First-principles data

According to r²SCAN, rhombohedral MgSc₂Pd₄Sn (R3̄m) has a calculated energy gap of 0.00 eV.
At the HSEsol level, orthorhombic CaAg₂GeS₄ (I222) shows a calculated energy gap of 1.22 eV.
According to HSE12s, tetragonal BaMgAg(100) (P4/nmm) (t_film = 11.7 Å) has a calculated energy gap of 0.00 eV.
According to optB88-vdW, tetragonal CsLiCdTe₂ (I4̄m2) has a calculated energy gap of 1.56 eV.
According to HSE, a (100)-cut slab of ordered Cs₀.₆Rb₀.₄I (around 8 Å thick, {211} surface in the parent cubic setting, substitutional Tl on the outermost Cs sites) has a calculated energy gap of 2.96 eV.
According to HSE, a (100)-cut slab of CaAu₂Si₂ (thickness ~11 Å, Cu replacing the outermost Au atoms) has a calculated energy gap of 0.00 eV.
At the HSE level, rhombohedral MgCu₂Zn₄ (R3̄m) shows a calculated energy gap of 0.00 eV.
Experimentally, bulk Ga0.5In0.5P (alloy, F-43m) has a band gap of 1.9 eV (298 K, direct, random alloy (disordered Ga/In)). According to PBEsol+D3(BJ), the (010) surface of InGaP2 (Cm) (6.0 Å film) has a calculated energy gap of 0.55 eV.